Calculated properties

In4As3Sb (P-4m2), Sn substituting for As (site 2 of 2), 1 in 12 | PET-OMat-S (machine-learned potential) | substitution energy: 1.04 eV
In2Si2O7 (C2/m), W substituting for Si, 1 in 6 | r2SCAN+rVV10 | substitution energy: 5.38 eV
L10 NiPt (P4/mmm), Na substituting for Ni, 1 in 16 | HSE06 (remark: doubtful: it includes the strain energy of another functional's geometry) | substitution energy: 1.05 eV
wurtzite ZnTe (P63mc), Ta substituting for Zn, 1 in 18 | r2SCAN | substitution energy: 3.52 eV
MnPdTe2 (R3m), Bi substituting for Te (next to 3 Mn and 1 Pd), 1 in 14 | r2SCAN (remark: doubtful: it includes the strain energy of another functional's geometry) | substitution energy: 1.11 eV
Sc4GeTe3 (Cmmm), As substituting for Ge, 1 in 4 | HSE06 | substitution energy: -0.98 eV
α-dititanium trioxide, Sc-on-Ti substitution, sublattice concentration 1/16 | HSE06 (remark: doubtful: a missing or small moment may come from starting with too little spin, or none) | substitution energy: -0.88 eV
Ru2NiCu (P4/mmm), Li-on-Cu substitution, sublattice concentration 1/9 | SevenNet-0 (machine-learned potential) | substitution energy: -0.13 eV